First-principles data

crystal & symmetry & case & functional & remark & result \\
\hline
aminated monoclinic HfO2(001), with 3.8 bridging NH2 and 3.8 bridging OH per nm² & - & N atom (bonded to 2 C, and to Hf of the surface) of intact adsorbed pyridine, coverage 0.95 per nm² & r²SCAN on r²SCAN+rVV10 geometries & the surface is metastable, as it has a lower form & ground-state q$_{Bader}$(N) -1.34 e; Bader charge of N with the core hole (hole charge included) -1.19 e; gain in QTAIM electron population of the adsorbate due to the core hole (exaggerates the charge transfer) 0.13 \\
wurtzite GaN & No. 186 & $\mathrm{Hg_{Ga}}$, charge -1 & r2SCAN & - & 4-atom average of the N net atomic charge (Bader) at 2.2 Å from the defect center -1.53 e; 11-atom average of the Ga net atomic charge (Bader) at 3.2 Å from the defect center 1.62 e \\
pristine hexagonal La$_2$O$_3$(0001) & - & N atom (bonded to 2 C and Hf, and to La of the surface; one of 3 alike) of intact adsorbed Hf(NMe2)4, coverage 0.83 per nm² & r²SCAN on r²SCAN+rVV10 geometries & - & ground-state q$_{Bader}$(N) -1.29 e; peak-to-peak variation of the initial-state nitrogen 1s shift among like atoms 0.15 eV \\
wurtzite AlN & - & $\mathrm{O_{N}}$-$\mathrm{Sc_{Al}}$ complex, charge +1, atom: N with 3 Al at 1.87 to 1.88 Å and 1 Sc at 2.02 Å, 2.0 Å from the defect & r2SCAN & - & N Bader charge q (ground state) -2.23 e; Bader charge difference Δq of N (defective minus pristine crystal) 0.17 e \\
β-Si$_3$N$_4$ (0001) surface without adsorbates & - & surface N atom (bonded to 2 Si, and to Ge of the adsorbate; 0.3 Å below the adsorbate-free surface's top heavy atom) beside reacted GeH4 (split into GeH3 (on N and Si) and H (on Si)), coverage 0.67 per nm² & r²SCAN on r²SCAN+rVV10 geometries & the surface is metastable, as it has a lower form; other products may be lower & ground-state q$_{Bader}$(N) -2.04 e; Bader charge of N with the core hole (hole charge included) -1.58 e \\
amorphous InGaZnO$_4$ surface at a coverage of 6.9 OH per nm² & - & N atom (bonded to 2 C and Ga; accepting an H bond from O) of intact adsorbed Ga(NMe2)3, coverage 0.86 per nm² & r²SCAN on r²SCAN+rVV10 geometries & one small patch, and a learned potential made the glass; the surface is metastable, as it has a lower form; a bond of the surface opens & ground-state q$_{Bader}$(N) -1.24 e; Bader charge of N with the core hole (hole charge included) -1.18 e; gain in QTAIM electron population of the adsorbate due to the core hole (exaggerates the charge transfer) 0.21 \\
rock-salt MgO & - & $\mathrm{N_{O}}$-$\mathrm{Ti_{Mg}}$ complex, charge +1, atom: N with 1 Ti at 1.82 Å and 5 Mg at 2.15 to 2.23 Å, part of the defect & r2SCAN & - & N Bader charge q (ground state) -1.85 e \\
zinc-blende BN & - & $\mathrm{C_{N}}$-$\mathrm{S_{N}}$ complex, charge 0 & r2SCAN & - & 6-atom average of the N net atomic charge (Bader) at 3.4 Å from the defect center -2.19 e; Bader atomic charge at a single N site (distance to defect centre: 3.8 Å) -2.20 e; Bader atomic charge at a single N site (distance to defect centre: 3.9 Å) -2.19 e \\
amorphous Ta2O5 with 4.7 OH per nm² & - & N atom (in C8H19N2Ta; bonded to C and Ta) of the adsorbed product of the step O-H* + O-Ta(NtBu)(NEt2)2* → (O)2Ta(NtBu)(NEt2)* + HNEt2 (earlier: Ta(NtBu)(NEt2)3 binds at O-H and loses NEt2 as HNEt2), coverage 0.79 per nm² & r²SCAN on r²SCAN+rVV10 geometries & one small patch, and a learned potential made the glass; the surface is metastable, as it has a lower form; the product may have lower forms & ground-state q$_{Bader}$(N) -1.25 e; Bader charge of N with the core hole (hole charge included) -1.11 e; gain in QTAIM electron population of the adsorbate due to the core hole (exaggerates the charge transfer) 0.26 \\
clean Ta(110) & - & N atom (in H3NSi3; bonded to 3 Si, and to 2 Ta of the surface) of reacted trisilylamine (split into H3NSi3 (on Ta) and 6 × H (on Ta)), coverage 0.81 per nm² & r²SCAN on r²SCAN+rVV10 geometries & other products may be lower & ground-state q$_{Bader}$(N) -2.21 e; Bader charge of N with the core hole (hole charge included) -1.74 e; gain in QTAIM electron population of the adsorbate due to the core hole (exaggerates the charge transfer) 0.90 \\
an extra N atom in amorphous Ta75Si25 & - & in one cell, at the highest saddle of the easiest endless path, with nearby atoms Ta 1.96, Ta 1.97, Ta 2.05, Ta 2.08 Å away & r2SCAN & a learned potential made the glass & Bader effective charge of N -1.62 e; approx. partial volume V_N 9.7 Å³; largest displacement magnitude among host atoms (on Ta) 0.38 Å \\
bare Si0.5Ge0.5(100), with buckled dimers (p(2×2)) & - & N atom (bonded to 2 C and Si, and to Si of the surface) of intact adsorbed SiMe3(NMe2), coverage 0.82 per nm² & r²SCAN on r²SCAN+rVV10 geometries & one random arrangement of the alloy & ground-state q$_{Bader}$(N) -1.59 e; Bader charge of N with the core hole (hole charge included) -1.38 e; gain in QTAIM electron population of the adsorbate due to the core hole (exaggerates the charge transfer) 0.21 \\